AuKS2 [Pmmm, #47] was studied in PET-OMat-S (machine-learned potential), where its shear modulus (Hill average) equals 8.92 GPa, its Young's modulus (Hill average) equals 24.00 GPa, its Poisson's ratio (Hill average) equals 0.345, its longitudinal speed of sound in a polycrystal equals 2.878 km/s, its transverse speed of sound in a polycrystal equals 1.401 km/s and its elastic Debye temperature equals 155.4 K.
TiZr2HfN4 [P-6m2, #187] was studied in PET-MAD-S 1.6 (machine-learned potential), where its shear modulus (Hill average) equals 174.2 GPa, its Young's modulus (Hill average) equals 418.9 GPa, its elastic constant C11 equals 478.8 GPa, its elastic constant C12 equals 104.9 GPa, its elastic constant C13 equals 99.38 GPa and its elastic constant C33 equals 551.6 GPa.